Calculated properties

| compound | space group | case | method | remark | E_f [eV] |
|---|---|---|---|---|---|
| TiAuZnGa | Pmmm | neutral gallium-on-gold antisite, 32-atom cell, from the pure elements | BEEF-vdW | doubtful: it includes the strain energy of another functional's geometry | -0.47 |
| Ag3GaAl2 | Pmmn | neutral Ag vacancy (site 1 of 2), 24-atom cell, from the pure elements | HSE06 hybrid DFT | doubtful: it includes the strain energy of another functional's geometry | 0.66 |
| Cd5Zn2S6Se | R3m | neutral zinc-site vacancy (next to 1 S and 3 Se), 42-atom cell, from the pure elements | DFT-LDA | doubtful: it includes the strain energy of another functional's geometry | 3.83 |
| AuCuIn2Sn4 | P3m1 | neutral copper-on-tin antisite (next to 3 Au and 3 In), 32-atom cell, from the pure elements | SevenNet-0 (machine-learned potential) | - | 0.65 |
| MgRh4Ge6 | I-42m | neutral Ge vacancy (site 2 of 2), 33-atom cell, from the pure elements | PET-OMat-S (machine-learned potential) | - | 1.81 |
| Rb2NaScBr6 | I4/m | neutral Br interstitial, 30-atom cell, from the pure elements | PET-OMat-S (machine-learned potential) | - | 0.78 |
| Ru2Co3Ni | Pm | neutral B interstitial, 36-atom cell, from the pure elements | r2SCAN meta-GGA | - | 0.63 |
| PtPd3In4 | R-3m | neutral platinum-site vacancy, 32-atom cell, from the pure elements | DFT (PBEsol) | - | 0.93 |
| Sr2Pt4Al3Si | C222 | neutral platinum-site vacancy (site 3 of 3), 30-atom cell, from the pure elements | HSE06 hybrid DFT | doubtful: it includes the strain energy of another functional's geometry | 3.31 |
| Mn2Rh6B | Fm-3m | neutral boron-site vacancy, 36-atom cell, from the pure elements | DFT (PBEsol) | - | 0.90 |
| Mg2Pb5S5Se2 | Cm | neutral Se vacancy (next to 6 Mg), 42-atom cell, from the pure elements | optB86b-vdW | doubtful: it includes the strain energy of another functional's geometry | 3.15 |
| Hf5Pt3 | I4/mcm | neutral platinum-on-hafnium antisite (4-fold site), 32-atom cell, Hf-rich | mBEEF | doubtful: it includes the strain energy of another functional's geometry | 2.16 |
| ordered InP0.625Sb0.375 | Pm | neutral oxygen interstitial, 32-atom cell, from the pure elements | DFT-LDA | doubtful: it includes the strain energy of another functional's geometry | -2.20 |
| InSbSe3 | - | neutral antimony-site vacancy in a sheet, 35-atom cell, from the pure elements | r2SCAN meta-GGA | - | 1.71 |
| LaCo2BP | I4mm | neutral lanthanum-site vacancy, 25-atom cell, from the pure elements | OFR2 | doubtful: it includes the strain energy of another functional's geometry | 3.54 |
| Sc3Rh4Ga | R-3m | neutral gallium-site vacancy, 32-atom cell, from the pure elements | SevenNet-l3i5 (machine-learned potential) | - | 2.62 |